First-principles data

According to r2SCAN+rVV10//rev-vdW-DF2, Pt(111) with adsorbed PtF₂ (remark: the same calculation in rev-vdW-DF2 missed its lab check on binding energies) has a Gibbs adsorption energy within the harmonic approximation at 200 °C and 10 Pa of -1.87 eV, a Gibbs adsorption energy within the harmonic approximation at 300 °C and 10 Pa of -1.62 eV and a Gibbs adsorption energy within the harmonic approximation at 400 °C and 10 Pa of -1.37 eV.

At the r2SCAN on HSE06 geometries level, O-site F neighboring Zr-site Ge (F_O–Ge_Zr) in monoclinic ZrO₂ (charge 0, spin 1/2, on the O site with 3 Zr at a mean 2.09 Å, about C1 symmetry, nucleus: O with 1 Ge at 1.83 Å and 2 Zr at 2.07 to 2.17 Å, 1.83 Å from the atom with the most spin) (remark: this charge is never the stable one; in a test radical the isotropic part was over 25% off the all-electron value) shows a ¹⁷O Fermi contact term of -43.7 MHz and an axial component of the ¹⁷O hyperfine tensor, (A∥ − A_iso)/2 of -11.6 MHz.